Na2MoO4 in Fd-3m by PBE => frequency of the lowest Γ-point optical mode (negative values denote imaginary frequencies) 109.0 cm-1, orientationally averaged electronic relative permittivity εr,∞ 2.860, n∞ (orientational average) 1.691, birefringence (ne − no) 0.000 [measured: refractive index 1.714]
Sc2Ge2S5 in #164 by rVV10 => frequency of the lowest Γ-point optical mode (negative values denote imaginary frequencies) -43.78 cm-1
Sc2Ge2O5 in #164 by rVV10 => frequency of the lowest Γ-point optical mode (negative values denote imaginary frequencies) -149.9 cm-1
AuGa2 in Fm-3m by SevenNet-0 (machine-learned potential) => frequency of the lowest Γ-point optical mode (negative values denote imaginary frequencies) 111.9 cm-1
Fe2CoNi in #160 by EAM (force field) => frequency of the lowest Γ-point optical mode (negative values denote imaginary frequencies) 78.43 cm-1
InGaS3 in #161, under biaxial strain of +1.5% in the (0001) plane by PBEsol => frequency of the lowest Γ-point optical mode (negative values denote imaginary frequencies) 64.12 cm-1
Ba2TiSnO6 in Fm-3m, +2.4% biaxial strain in the (001) plane, other dimensions held by rigid-ion Morse (force field) => frequency of the lowest Γ-point optical mode (negative values denote imaginary frequencies) 115.3 cm-1
ordered InP0.5Sb0.5 in #160, P = 8 GPa by LDA => frequency of the lowest Γ-point optical mode (negative values denote imaginary frequencies) 18.92 cm-1